HfZrCdC (No. 12), 2 + 2 superlattice by DFT (r2SCAN) => mean nearest-neighbour (NN) distance of zirconium for a coordination number of 2 2.276 Å, mean nearest-neighbour (NN) distance of hafnium for a coordination number of 2 2.259 Å